| formula | space group | method | height above the crystal of the lowest other structure found, in a learned potential at its own relaxed structures [meV per atom] |
|---|---|---|---|
| SnTi₂ | P6₃/mmc, No. 194 | the learned potential PET-MAD | 7 |
| BaAg2CuTe3 | C2/m | the learned potential PET-MAD | 0.0 |